Simulation summary

Compound; Space group; Case; lab value; Method; Remark; Result
ScGa2N3; Immm, No. 71; -; -; r²SCANh; -; calculated bandgap 2.90 eV
HfAuZn2; F-43m; -; -; PET-OMat-S (machine-learned potential); -; E_form -0.31 eV atom⁻¹
Mg2C3; C2/m, No. 12; [001] axis strained uniaxially by +2.4%; -; LDA; -; "total energy per atom referenced to zero strain 1.557 meV/atom; axial stress under uniaxial loading (tensile positive) 2.002 GPa"
Pt2ZrTiS4Se4; C2/m; -; -; BEEF-vdW; -; "shear modulus (VRH average) 13.67 GPa; polycrystalline Young's modulus (Hill) 33.75 GPa; Poisson's ratio (Hill) 0.235"
NbAl; Fd-3m, No. 227; in the WAl lattice; -; r²SCAN; -; "density of electronic states g(E) within roughly 0.2 eV on either side of the Fermi level 0.688 states/eV per atom; direction-averaged Drude plasma frequency 5.552 eV; orientationally averaged ρλ figure of merit 9.787 10⁻¹⁶ Ω m²"
In2Ga3AsP4; R3m, No. 160; -; -; PET-OMat-S+D3(BJ) (machine-learned potential); -; "shear modulus (VRH average) 36.25 GPa; polycrystalline Young's modulus (Hill) 92.65 GPa; stiffness matrix element C11 120.5 GPa; stiffness matrix element C12 42.94 GPa; stiffness matrix element C13 39.00 GPa; stiffness matrix element C33 143.6 GPa"
ZrTeHI; R3m, No. 160; -; -; rVV10; -; lowest zone-centre optic mode frequency (negative when imaginary) 86.83 cm-1
CdSnAs2; P-4m2, No. 115; -; CdSnAs2 (I-42d): formation enthalpy = -60.7 kJ/mol; LDA; -; E_form -0.06 eV atom⁻¹
In4PAs2Sb; P-42m; -; -; vdW-DF3-opt2; -; E_form -0.14 eV atom⁻¹
AuPd; P3m1; -; -; r²SCAN+SOC; -; "density of electronic states g(E) within roughly 0.2 eV on either side of the Fermi level 0.917 states/eV per atom; average band velocity magnitude at EF 3.548 10⁵ m/s"
Ti3TaO; Pm-3m, No. 221; -; -; r²SCAN; without LO-TO splitting; ω_max(Γ) 540 cm-1
V2CGe; P63/mmc; -; -; LDA (VWN); -; density of electronic states g(E) within roughly 0.2 eV on either side of the Fermi level 0.657 states/eV per atom
Y3TiO; Pm-3m, No. 221; -; -; SevenNet-l3i5 (machine-learned potential); -; K0 101 GPa
Pt7Cu; Fm-3m, No. 225; -; -; WC; doubtful; density of electronic states g(E) within roughly 0.2 eV on either side of the Fermi level 1.273 states/eV per atom
Hg3Zn3Se4Te2; Cm; -; -; PET-OMat-S+D3(BJ) (machine-learned potential); -; E_form -0.31 eV atom⁻¹
Sr2BaBN3; P4/mmm, No. 123; -; -; HSE06; -; atomic volume 19.1 Å3/atom